DFT results

When PbGe3Si14C2 in Pm (+2% biaxial strain in the (100) plane, other dimensions held) is calculated with DFT (r2SCAN), the ΔE vs. the undeformed cell is 10.93 meV per atom and the average of the two in-plane principal stresses (tension taken as positive) is 4.350 GPa.
When TaSc₂C₂ in No. 15 (-3% biaxial strain in the (001) plane) is calculated with PET-MAD-S 1.6 (machine-learned potential), the ΔE vs. the undeformed cell is 23.97 meV per atom and the average of the two in-plane principal stresses (tension taken as positive) is -9.032 GPa.
When ordered HgS₀.₆Se₀.₄ in No. 8 (+0.8% uniaxial strain along [010]) is calculated with DFT (r2SCAN), the ΔE vs. the undeformed cell is 0.212 meV per atom and the uniaxial stress (+ tensile, − compressive) is 0.316 GPa.
When MnCdSe₂ in No. 8 (+0.8% biaxial strain in the (001) plane) is calculated with PET-OMat-S (machine-learned potential), the ΔE vs. the undeformed cell is 0.815 meV per atom and the average of the two in-plane principal stresses (tension taken as positive) is 0.588 GPa.
When Ti3Al in P63/mmc (-2.4% biaxial strain in the (10-10) plane) is calculated with DFT (PBEsol), the ΔE vs. the undeformed cell is 13.45 meV per atom and the average of the two in-plane principal stresses (tension taken as positive) is -5.672 GPa.
We ran DFT (r2SCAN) on monoclinic barium bismuth oxide in No. 12 (+1.5% biaxial strain in the (001) plane) and found that its ΔE vs. the undeformed cell is 3.860 meV per atom and its average of the two in-plane principal stresses (tension taken as positive) is 2.662 GPa.
We ran hybrid DFT (HSE06) on BiIn₅Au₆ in No. 155 (+4.5% uniaxial strain along [1-100]) (remark: doubtful) and found that its ΔE vs. the undeformed cell is 5.567 meV per atom.
When IrRuZnGa in F-43m (-2% biaxial strain in the (110) plane) is calculated with CHGNet 0.3.0 (machine-learned potential), the ΔE vs. the undeformed cell is 7.312 meV per atom and the average of the two in-plane principal stresses (tension taken as positive) is -4.766 GPa.
We ran DFT (PBEsol) on Lu₂YLa₃O₉ in No. 156 (+1% uniaxial strain along [0001]) and found that its ΔE vs. the undeformed cell is 0.390 meV per atom and its uniaxial stress (+ tensile, − compressive) is 1.046 GPa.
We ran r2SCAN+D3(BJ) on elemental selenium in No. 20 (+1% uniaxial strain along [100], other dimensions held) (remark: doubtful: it relaxed to a cell whose proportions differ from the given one's by over 8%) and found that its ΔE vs. the undeformed cell is -0.022 meV per atom and its uniaxial stress (+ tensile, − compressive) is 0.381 GPa.
We ran DFT (PBEsol) on atokite (SnPd₃) (-1% biaxial strain in the (001) plane) and found that its ΔE vs. the undeformed cell is 2.210 meV per atom and its average of the two in-plane principal stresses (tension taken as positive) is -2.232 GPa.
When orthorhombic nickel monogermanide in No. 62 (+1% biaxial strain in the (001) plane) is calculated with PET-OMAD-S (machine-learned potential), the ΔE vs. the undeformed cell is 1.732 meV per atom and the average of the two in-plane principal stresses (tension taken as positive) is 2.077 GPa.
We ran SevenNet-l3i5 (machine-learned potential) on Ag₅Cu in No. 65 (+3% biaxial strain in the (001) plane) and found that its ΔE vs. the undeformed cell is 5.184 meV per atom and its average of the two in-plane principal stresses (tension taken as positive) is 1.361 GPa.
We ran PET-OMat-S (machine-learned potential) on Ba₂Ge₂AsP₃ in No. 5 (+0.8% uniaxial strain along [001]) and found that its ΔE vs. the undeformed cell is 0.374 meV per atom and its uniaxial stress (+ tensile, − compressive) is 0.557 GPa.
When Pd₄Pt₂ZrHf in No. 123 (-1.6% biaxial strain in the (110) plane) is calculated with DFT (r2SCAN), the ΔE vs. the undeformed cell is 8.313 meV per atom and the average of the two in-plane principal stresses (tension taken as positive) is -5.387 GPa.
When cubic VSrO₃ in No. 221 (+6.75% shear strain between [110] and [001]) is calculated with DFT (PBEsol) (remark: doubtful), the ΔE vs. the undeformed cell is 18.67 meV per atom and the shear stress is 8.012 GPa.